the aqueous equilibrium [HfCl3(H2O)4]⁺ + Cl⁻ ⇌ [HfCl4(H2O)2] + 2 H2O was studied in LC-ωPBE-D3(BJ)/SMD//B3LYP-D4 with no outer waters (remark: the same calculation in ωB97M-V/SMD missed its lab check; the method's mean absolute error on like measurements is 10.4 log units), where its base-10 logarithm of the binding constant K at 25 °C equals 10.2. the aqueous equilibrium [Cd(H2O)7]²⁺ + Br⁻ ⇌ [CdBr(H2O)5]⁺ + 2 H2O was studied in ωB97M-V/SMD//B3LYP-D4 with 12 explicit outer waters (remark: this method missed its lab check; the method's mean absolute error on like measurements is 2.5 log units), where its base-10 logarithm of the binding constant K at 25 °C equals 2.5 and its standard free energy of reaction (ΔG°_r, 25 °C) equals -14.2 kJ mol⁻¹. Within ωB97M-V/SMD//B3LYP-D4 with no outer waters, the reaction [Hg(H2O)6]²⁺ + C5H7O2⁻ ⇌ [Hg(C5H7O2)(H2O)3]⁺ + 3 H2O in aqueous solution (ligand, in any protonation state: acetylacetonate) (remark: this method missed its lab check; the method's mean absolute error on like measurements is 9.3 log units) is found to have a base-10 logarithm of the binding constant K at 25 °C of 20.3 and a standard free energy of reaction (ΔG°_r, 25 °C) of -116.1 kJ mol⁻¹. Within PBE0-D3(BJ)/SMD//B3LYP-D4 with no outer waters, the aqueous complexation reaction [Bi(C2H8N2)(H2O)5]3+ + C2H8N2 = [Bi(C2H8N2)2(H2O)4]3+ + H2O (ligand, in any protonation state: ethylenediamine) (remark: the same calculation in ωB97M-V/SMD missed its lab check; the method's mean absolute error on like measurements is 10.0 log units) is found to have a base-10 logarithm of the binding constant K at 25 °C of 11.4. Within ωB97M-V/C-PCM//B3LYP-D4 with no outer waters, the binding of P2O7⁴⁻ to [Ce(H2O)8]³⁺ in water to give [Ce(P2O7)(H2O)6]⁻ and 2 H2O (ligand, in any protonation state: pyrophosphate) (remark: the same calculation in ωB97M-V/SMD missed its lab check) is found to have a base-10 logarithm of the binding constant K at 25 °C of 51.4. Within ωB97M-V/C-PCM//B3LYP-D4 with no outer waters, the aqueous equilibrium [Ce(H2O)8]³⁺ + H2NSO3⁻ ⇌ [Ce(H2NSO3)(H2O)8]²⁺ (ligand, in any protonation state: sulfamate) (remark: the same calculation in ωB97M-V/SMD missed its lab check) is found to have a base-10 logarithm of the binding constant K at 25 °C of 9.2. Within PBE0-D3(BJ)/SMD//B3LYP-D4 with no outer waters, the association equilibrium [Ce(C2O4)2(H2O)4]⁻ + C2O4²⁻ ⇌ [Ce(C2O4)3(H2O)2]³⁻ + 2 H2O in water (ligand, in any protonation state: oxalate) (remark: the same calculation in ωB97M-V/SMD missed its lab check; the method's mean absolute error on like measurements is 10.0 log units) is found to have a base-10 logarithm of the binding constant K at 25 °C of 7.7. Within ωB97M-V/SMD//B3LYP-D4 with no outer waters, the complexation equilibrium [FeI(H2O)5]²⁺ + I⁻ ⇌ [FeI2(H2O)4]⁺ + H2O in water (remark: this method missed its lab check; the method's mean absolute error on like measurements is 9.3 log units) is found to have a base-10 logarithm of the binding constant K at 25 °C of 5.7 and a standard free energy of reaction (ΔG°_r, 25 °C) of -32.7 kJ mol⁻¹. Within ωB97M-V/SMD//B3LYP-D4 with 12 explicit outer waters, the ligand exchange [VO(H2O)5]²⁺ + C6H4O2²⁻ ⇄ [VO(C6H4O2)(H2O)3]⁰ + 2 H2O in aqueous medium (ligand, in any protonation state: catecholate) (remark: this method missed its lab check; the method's mean absolute error on like measurements is 2.5 log units; a structure keeps a stray imaginary mode) is found to have a base-10 logarithm of the binding constant K at 25 °C of 22.6 and a standard free energy of reaction (ΔG°_r, 25 °C) of -129.0 kJ mol⁻¹. Within ωB97M-V/C-PCM//B3LYP-D4 with no outer waters, the binding of C2H4O7P2⁴⁻ to [Y(H2O)8]³⁺ in water to give [Y(C2H4O7P2)(H2O)4]⁻ and 4 H2O (ligand, in any protonation state: 1-hydroxyethane-1,1-diphosphonate) (remark: the same calculation in ωB97M-V/SMD missed its lab check) is found to have a base-10 logarithm of the binding constant K at 25 °C of 53.9. the aqueous equilibrium [RhCl2(H2O)4]⁺ + Cl⁻ ⇌ [RhCl3(H2O)3] + H2O was studied in r2SCAN-D4/SMD//B3LYP-D4 with 12 explicit outer waters (remark: the same calculation in ωB97M-V/SMD missed its lab check; the method's mean absolute error on like measurements is 2.9 log units), where its base-10 logarithm of the binding constant K at 25 °C equals 2.1. Within LC-ωPBE-D3(BJ)/SMD//B3LYP-D4 with no outer waters, the aqueous complexation reaction [Co(H2O)6]3+ + C3H4N2 = [Co(C3H4N2)(H2O)5]3+ + H2O (ligand, in any protonation state: imidazole) (remark: the same calculation in ωB97M-V/SMD missed its lab check; the method's mean absolute error on like measurements is 10.4 log units; a species may have a lower form) is found to have a base-10 logarithm of the binding constant K at 25 °C of 12.5. the ligand exchange [Zn(H2O)6]²⁺ + C2H6O7P2²⁻ ⇄ [Zn(C2H6O7P2)(H2O)4]⁰ + 2 H2O in aqueous medium (ligand, in any protonation state: 1-hydroxyethane-1,1-diphosphonate) was studied in ωB97M-V/C-PCM//B3LYP-D4 with no outer waters (remark: the same calculation in ωB97M-V/SMD missed its lab check), where its base-10 logarithm of the binding constant K at 25 °C equals 22.0. Within PBE0-D3(BJ)/SMD//B3LYP-D4 with no outer waters, the complexation equilibrium [Mn(H2O)6]²⁺ + I⁻ ⇌ [MnI(H2O)5]⁺ + H2O in water (remark: the same calculation in ωB97M-V/SMD missed its lab check; the method's mean absolute error on like measurements is 10.0 log units) is found to have a base-10 logarithm of the binding constant K at 25 °C of 4.3. the aqueous equilibrium [Fe(C6H4O2)2(H2O)2]⁻ + C6H4O2²⁻ ⇌ [Fe(C6H4O2)3]³⁻ + 2 H2O (ligand, in any protonation state: catecholate) was studied in ωB97M-V/SMD//B3LYP-D4 with 12 explicit outer waters (remark: this method missed its lab check; the method's mean absolute error on like measurements is 2.5 log units), where its base-10 logarithm of the binding constant K at 25 °C equals 11.3 and its standard free energy of reaction (ΔG°_r, 25 °C) equals -64.4 kJ mol⁻¹. the aqueous equilibrium [Hg(SO4)(H2O)5] + SO4²⁻ ⇌ [Hg(SO4)2(H2O)4]²⁻ + H2O (ligand, in any protonation state: sulfate) was studied in LC-ωPBE-D3(BJ)/SMD//B3LYP-D4 with no outer waters (remark: the same calculation in ωB97M-V/SMD missed its lab check; the method's mean absolute error on like measurements is 10.4 log units), where its base-10 logarithm of the binding constant K at 25 °C equals 7.2. Within ωB97M-V/C-PCM//B3LYP-D4 with no outer waters, the aqueous equilibrium [Sn(C2O4)(H2O)2] + C2O4²⁻ ⇌ [Sn(C2O4)2]²⁻ + 2 H2O (ligand, in any protonation state: oxalate) (remark: the same calculation in ωB97M-V/SMD missed its lab check) is found to have a base-10 logarithm of the binding constant K at 25 °C of 19.1. Within PBE0-D3(BJ)/SMD//B3LYP-D4 with 12 explicit outer waters, the aqueous complexation equilibrium Cu(H2O)4⁺ + C10H8N2 = Cu(C10H8N2)(H2O)2⁺ + 2 H2O (ligand, in any protonation state: 2,2′-bipyridine) (remark: the same calculation in ωB97M-V/SMD missed its lab check; the method's mean absolute error on like measurements is 3.3 log units) is found to have a base-10 logarithm of the binding constant K at 25 °C of 9.8. Within ωB97M-V/SMD//B3LYP-D4 with 12 explicit outer waters, the formation of [Rh(C2H8N2)(H2O)4]³⁺ from [Rh(H2O)6]³⁺ and C2H8N2 in aqueous solution with release of 2 H2O (ligand, in any protonation state: ethylenediamine) (remark: this method missed its lab check; the method's mean absolute error on like measurements is 2.5 log units; a structure keeps a stray imaginary mode) is found to have a base-10 logarithm of the binding constant K at 25 °C of 26.3 and a standard free energy of reaction (ΔG°_r, 25 °C) of -149.9 kJ mol⁻¹. Within PBE0-D3(BJ)/SMD//B3LYP-D4 with 12 explicit outer waters, the ligand exchange [Ge(H2O)4]²⁺ + C6H4O2²⁻ ⇄ [Ge(C6H4O2)(H2O)]⁰ + 3 H2O in aqueous medium (ligand, in any protonation state: catecholate) (remark: the same calculation in ωB97M-V/SMD missed its lab check; the method's mean absolute error on like measurements is 3.3 log units) is found to have a base-10 logarithm of the binding constant K at 25 °C of 28.0. the binding of C2O4²⁻ to [Ir(H2O)6]³⁺ in water to give [Ir(C2O4)(H2O)4]⁺ and 2 H2O (ligand, in any protonation state: oxalate) was studied in ωB97M-V/C-PCM//B3LYP-D4 with no outer waters (remark: the same calculation in ωB97M-V/SMD missed its lab check), where its base-10 logarithm of the binding constant K at 25 °C equals 40.4. Within PBE0-D3(BJ)/SMD//B3LYP-D4 with no outer waters, the aqueous complexation of the [Sn(CH3N5)(OH)(H2O)2]⁺ cation by the CH2N5⁻ anion to produce [Sn(CH2N5)(CH3N5)(OH)] + 2 H2O (ligand, in any protonation state: 5-aminotetrazolate) (remark: the same calculation in ωB97M-V/SMD missed its lab check; the method's mean absolute error on like measurements is 10.0 log units) is found to have a base-10 logarithm of the binding constant K at 25 °C of 6.7. the aqueous complexation reaction [Ir(H2O)6]3+ + C3H4N2 = [Ir(C3H4N2)(H2O)5]3+ + H2O (ligand, in any protonation state: imidazole) was studied in ωB97M-V/C-PCM//B3LYP-D4 with no outer waters (remark: the same calculation in ωB97M-V/SMD missed its lab check), where its base-10 logarithm of the binding constant K at 25 °C equals 17.4. the ligand exchange [Ba(H2O)9]²⁺ + C4H4O6²⁻ ⇄ [Ba(C4H4O6)(H2O)6]⁰ + 3 H2O in aqueous medium (ligand, in any protonation state: L-tartrate) was studied in ωB97M-V/C-PCM//B3LYP-D4 with no outer waters (remark: the same calculation in ωB97M-V/SMD missed its lab check), where its base-10 logarithm of the binding constant K at 25 °C equals 6.2.